crystal, space group, system, functional, remark, result
cubic indium monophosphide, "F4̄3m, cubic", "P_In defect, in its lowest form at each charge", DD-r²SCAN, -, "relaxation volume for q = +2, EF at the VBM -12.5 Å^3; charge-state +2 relaxation volume, Fermi level pinned to the conduction band edge 15.5 Å^3; rate of change of the formation energy with equibiaxial tensile strain in (001), charge +2, Fermi level at the top of the valence band 51 meV/%; strain coefficient of the formation energy for uniaxial stress along [110], tension positive, charge state q = +2, EF = VBM 25 meV/%"
elemental silicon, "Fd3̄m, cubic", "As_Si at the (111) extrinsic stacking fault, charge 0, with its carrier, as in a heavily doped crystal", r²SCAN (VASP), -, V_rel (far from the fault) 0.1 Å^3
hexagonal La2O3, P-3m1, "Sc on La's site, in its lowest form at each charge", HSE, not checked against measurements, "V_rel (q = 0) -4.6 Å^3; slope of the defect formation energy versus biaxial strain in the (001) plane (tensile positive) for charge state 0 123 meV/%; strain derivative of the defect formation energy under uniaxial tension along [100], charge state 0 21 meV/%"
α-aluminum(III) oxide, -, "F_O–Va_Al pair, in its lowest form at each charge", HSE, not checked against measurements, "relaxation volume for q = -1, EF at the VBM 3.9 Å^3; charge-state -1 relaxation volume, Fermi level pinned to the conduction band edge -4.3 Å^3"
zinc-blende AlAs, F-43m, "O on As's site, in its lowest form at each charge", r²SCAN, not checked against measurements, "V_rel (q = 0) -21.7 Å^3; slope of the defect formation energy versus biaxial strain in the (001) plane (tensile positive) for charge state 0 108 meV/%; strain derivative of the defect formation energy for uniaxial stress along [110] (tensile strain positive), charge state 0, minimum over defect orientations 8 meV/%; dE_f/dε for uniaxial stress ∥ [110] (ε > 0 in tension, q = 0, max. over orientations) 98 meV/%"
periclase (magnesium monoxide), -, "B_Mg–N_O pair, in its lowest form at each charge", HSE, not checked against measurements, "relaxation volume for q = -2, EF at the VBM 15.8 Å^3; charge-state -2 relaxation volume, Fermi level pinned to the conduction band edge -4.8 Å^3; minimum dE_f/dε over defect orientations for biaxial tensile strain in the (001) plane, q = -2, EF at the VBM -324 meV/%; biaxial strain coefficient of the defect formation energy ((001) plane, tensile positive), highest value over all orientations, charge state -2, Fermi energy at the valence-band edge -175 meV/%; minimum ∂E_form/∂ε over orientations, uniaxial tension along [110] with lateral relaxation, charge state -2, Fermi level at Ev -155 meV/%; strain coefficient of the formation energy (tension positive) for uniaxial loading along [110] with free lateral relaxation, most positive over orientations, charge -2, Fermi level at EV -84 meV/%"
α-aluminium, -, "Nb_Al–Va_Al pair, in the lowest form on its migration path", RPBE, the same calculation in PBEsol missed its lab check, V_rel -5.6 Å^3
zircon-type ZrSiO₄, -, "Va_Si defect, in its lowest form at each charge", HSE, not checked against measurements, "relaxation volume for q = -4, EF at the VBM 15.4 Å^3; charge-state -4 relaxation volume, Fermi level pinned to the conduction band edge -2.2 Å^3; rate of change of the formation energy with equibiaxial tensile strain in (001), charge -4, Fermi level at the top of the valence band -182 meV/%; strain coefficient of the formation energy for uniaxial stress along [100], tension positive, charge state q = -4, EF = VBM -87 meV/%"